DFT results

Within rev-vdW-DF2, the reaction cyclo[C(CHCH3)CHCHCHCH]* → cyclo[C(CHCH3)CCHCHCH]* + H* on Si-terminated NiSi2(111) (remark: this method missed its lab check) is found to have an activation barrier from the adsorbed reactant of 1.65 eV and an energy of the transition state relative to the gas-phase reactant of -0.56 eV.

C2H5* dissociation to C2H4* + H* over the hexagonal MoSi2(10-11) surface with Si termination was studied in r2SCAN+rVV10//rev-vdW-DF2 (remark: the same calculation in rev-vdW-DF2 missed its lab check; the surface itself rearranges), where its activation barrier from the adsorbed reactant equals 1.33 eV.

Within r2SCAN+rVV10//rev-vdW-DF2, the reaction Ir(Me-amd)(CO)2* → Ir(CH3NC(CH3)NCH2)(CO)2* + H* on Ir(111) (Me-amd: N,N'-dimethylacetamidinate) (remark: the same calculation in rev-vdW-DF2 missed its lab check; the barrier may be too low, as DFT didn't follow the whole path) is found to have an activation barrier from the adsorbed reactant of 0.40 eV and an energy of the transition state relative to the gas-phase reactant of -3.56 eV.

Within RPBE//rev-vdW-DF2, the dissociation of adsorbed CH3CH2OH into adsorbed CH2CH2OH and H on Cl-precovered Rh(111) (6.0 Cl atoms per nm²) (in-plane cell area 1.01 nm²) is found to have an activation barrier from the adsorbed reactant of 1.29 eV, a reverse activation barrier from the separately adsorbed products of 0.44 eV and an energy of the transition state less that on the clean surface, both relative to the gas of 0.33 eV.

the elementary step cyclo[CH(SiI)CHCHCHCH]* → cyclo[CH(Si)CHCHCHCH]* + I* over Si-terminated RhSi(011) (MnP structure, lattice parameters b < a < c) was studied in r2SCAN+rVV10//rev-vdW-DF2 (remark: the same calculation in rev-vdW-DF2 missed its lab check; the saddle has no imaginary mode on a rigid slab), where its activation barrier from the adsorbed reactant equals 0.50 eV.

Within optB88-vdW//rev-vdW-DF2, the reaction Pt(CH2)(CH3)(cod)* → Pt(CH3)(cod)* + CH2* on Si-terminated PtSi(011) (axes b < a < c) (cod: 1,5-cyclooctadiene) (remark: the same calculation in rev-vdW-DF2 missed its lab check) is found to have an activation barrier from the adsorbed reactant of 0.96 eV.

the reaction HCOOH* → HCO* + OH* on Ru(10-15) precovered with 0.6 cymene per nm² (1.69 nm² cell, cymene: p-cymene) was studied in rev-vdW-DF2 (remark: this method missed its lab check on clean surfaces' barriers; an adsorbed state may be short-lived; the search may have missed a lower arrangement of the layer), where its activation barrier from the adsorbed reactant equals 0.53 eV.

Within RPBE//rev-vdW-DF2, the reaction Ir(cyclo[C(CHCH3)CHCHCHCH])* → Ir* + cyclo[C(CHCH3)CHCHCHCH]* on Al/Ir-terminated IrAl(110) (remark: a much lower path may exist) is found to have an activation barrier from the adsorbed reactant of 1.75 eV.

Within optB88-vdW//rev-vdW-DF2, the elementary step CH2OH* + * → HCHO* + H* on Mo3Si(110) with Si termination (remark: the same calculation in rev-vdW-DF2 missed its lab check) is found to have an activation barrier from the adsorbed reactant of 0.81 eV.

the reaction CH3C(C)N* → CH3CC* + N* on Mo(321) was studied in optB88-vdW//rev-vdW-DF2 (remark: the same calculation in rev-vdW-DF2 missed its lab check), where its activation barrier from the adsorbed reactant equals 0.91 eV.

the reaction TiCpCl3* → TiCl3* + (Cp)* on Si-terminated C54-TiSi2(111) precovered with 8.8 Cl per nm² (1.36 nm² cell) was studied in r2SCAN+rVV10//rev-vdW-DF2 (remark: the same calculation in rev-vdW-DF2 missed its lab check on clean surfaces' barriers; the surface itself rearranges; the layer rearranges into a lower form than its reference; counts from the reactant's rearranged layer; the top may be too high, as its layer is in a higher form than the reactant's; the search may have missed a lower arrangement of the layer; may include a further rebuilding of the surface; a lower path may have been missed; only an estimate, as no saddle converged), where its activation barrier from the adsorbed reactant equals 4.10 eV.

the reaction cyclo[C(CH3)(SiCl2)CHCHCHCH]* → (MeCp)* + SiCl2* on Si-terminated ZrSi2(021) (axes c < a < b) was studied in rev-vdW-DF2 (remark: this method missed its lab check), where its activation barrier from the adsorbed reactant equals 0.72 eV.